LiPd₂B₂ in No. 139 / r2SCAN / magnetic moment 0.0 μB/atom
KCr3O8 in C2/m / r2SCAN / magnetic moment 0.0 μB/atom
RbMoRe₂As₃ in No. 6 / r²SCAN+rVV10 / magnetic moment 0.0 μB/atom
Cs₄KLiFe₂F₁₂ in No. 166 / r²SCAN+U (remark: the magnetic order is undecided) / magnetic moment 0.0 μB/atom
cobaltous sulfide (CoS) in No. 129 / r²SCAN+rVV10 / magnetic moment 0.3 μB/atom
La₆MgInC₂ in No. 26 / r²SCAN+rVV10 / magnetic moment 0.0 μB/atom
ScRu₂Pd₂Al₃ in No. 115 / r2SCAN / magnetic moment 0.0 μB/atom
Cs₂Ge₂SiSe₅ in No. 113 / PBE / magnetic moment 0.0 μB/atom
LuYO₃ in No. 161 / r2SCAN / magnetic moment 0.0 μB/atom
SiH2Se in P21/c / r²SCAN+D4 / magnetic moment 0.0 μB/atom
MgVO3 in P-1 / r²SCAN+U / magnetic moment 0.0 μB/atom
Ba₂ScO₃F in No. 107 / r2SCAN / magnetic moment 0.0 μB/atom
Os₂IrHg₂Zn in No. 123 / r2SCAN / magnetic moment 0.4 μB/atom
V₂CoB₆ in No. 166 / r2SCAN / magnetic moment 0.0 μB/atom
CsCrWCl6 in Cm / r²SCAN+U+rVV10 / magnetic moment 0.0 μB/atom
HfWO5 in P4/nmm / HSE06 / magnetic moment 0.0 μB/atom
CsTbS₂ in No. 140 / r2SCAN (remark: 4f moments left out) / magnetic moment 0.0 μB/atom
LuNiAl₂ in No. 63 / r2SCAN / magnetic moment 0.0 μB/atom
KCdCrO₃ in No. 156 / r2SCAN (remark: the magnetic order is undecided) / magnetic moment 0.5 μB/atom
KCo₂TcS₄ in No. 8 / r²SCAN+rVV10 (remark: the magnetic order is undecided) / magnetic moment 0.2 μB/atom
Th₂Pd₂Sn in No. 127 / r2SCAN / magnetic moment 0.0 μB/atom
Gd₂CuAgGe₂ in No. 31 / r2SCAN / magnetic moment 0.0 μB/atom
BaMgAsH in No. 129 / r2SCAN / magnetic moment 0.0 μB/atom
Mn3FeGaS6 in C2 / r2SCAN / magnetic moment 0.0 μB/atom